DFT results

- Zr6RhAl2 in P-62m, Ge replacing Al (Ge_Al), 1 out of 6: DFT-r2SCAN a 7.974 Å, lattice constant c 3.370 Å, ⟨d⟩ from the doped site to its 11 NNs 3.033 Å, volumetric strain based on volume per atom -0.386 %
- KTlS(1 0 0) surface in P2_1/m, slab thickness = 22.2 Å: DFT (LDA) (remark: doubtful: it includes the strain energy of another functional's geometry) surface energy per unit area 0.25 J m-2
- V5Mo(0 1 0) surface in C2/m, slab thickness = 8.5 Å: optB88-vdW theoretical energy gap 0.00 eV
- NaLiInGaS4 in I-4: SevenNet-0 (machine-learned potential) K_0 35 GPa
- Ni2GaGeO6 in R3, In replacing Ga (In_Ga), 1 out of 4: DFT (LDA) (remark: doubtful: it includes the strain energy of another functional's geometry) energy of substitution 1.16 eV
- TlCuF3(1 0 0) surface in I4/mcm, slab thickness = 8.9 Å: DFT-HSE06 N(E) within ~0.2 eV of E_F 0.171 states/eV per atom
- alpha-copper(II) orthovanadate(0 0 1) surface in P-1, slab thickness = 18.2 Å: DFT-PBEsol (remark: doubtful) surface energy per unit area 0.41 J m-2
- KAgF5, (100)-oriented film, film thickness ~13 Å, plane indexed on the ordered lattice, Cl replacing the outermost F atoms: DFT (LDA) N(E) within ~0.2 eV of E_F 0.371 states/eV per atom
- MgTiZn2, (110)-oriented film, ≈9 Å thick, Mg → Al substitution at the outermost Mg sites: DFT-PBEsol vacuum work function 4.55 eV
- Au5AgSi in P4/mmm, neutral Ag self-interstitial (Ag_i), 28-atom supercell: TM N(E) within ~0.4 eV of E_F 0.296 states/eV per atom
- IrAl3 in P6_3/mmc, Pd replacing Ir (Pd_Ir), 25% Pd-doped: HISS N(E) within ~0.4 eV of E_F 0.177 states/eV per atom
- In7AlP4As4 in Cmm2, neutral As vacancy (V_As) (next to 4 In), 32-atom supercell, referenced to the pure elements: DFT-HSE06 (remark: doubtful: it includes the strain energy of another functional's geometry) energy of formation 3.01 eV